DFT results

V2Ga3Al4 (C2/m) by DFT-r2SCAN -> heat of formation -0.19 eV/atom
LiRuAs (P4/nmm, tetragonal) by DFT-r2SCAN -> ε2^inter(3 eV) 10, ε2^inter(5 eV) 6.1
ZnGeSe2 (R3m) by r²SCAN+rVV10 shifted to the HSE06 gap -> zero-frequency electronic refractive index 3.09, ion-clamped dielectric constant 9.56, real refractive index (589 nm) 3.64, birefringence Δn at long wavelengths 0.064, birefringence Δn at 589 nm 0.055, energy at which direct absorption first reaches 1 per micrometre 1.79 eV
LaCuGeF (P4/nmm) by DFT-r2SCAN -> volume 17.7 Å3/atom
Ta5Cr4Rh (P4/mmm, tetragonal) by DFT-r2SCAN -> net spin moment 0.17 Bohr magnetons per atom
graftonite-type Mn3(PO4)2 by r²SCAN+U -> valence band effective density of states Nv at 300 K 2.4e+20 per cm³, spacing between the uppermost valence band and the next one of like spin 0.00 eV, energy spacing ΔE between the α- and β-spin valence-band tops 0.24 eV
Ag7Zn2Al3 (P2/m, monoclinic) by DFT-r2SCAN -> real part of the dielectric constant at a wavelength of 633 nm -19, imaginary relative permittivity (2nk) at 633 nm 17
TlTiO(PO4) (Pnna, orthorhombic) by DFT-r2SCAN -> 3p-projected electron count per P site in the occupied bands 1.0, centre of gravity of the occupied P 3p states with respect to the top of the valence band -5.68 eV, 2p-projected electron count per O site in the occupied bands 4.9, centre of gravity of the occupied O 2p states with respect to the top of the valence band -3.15 eV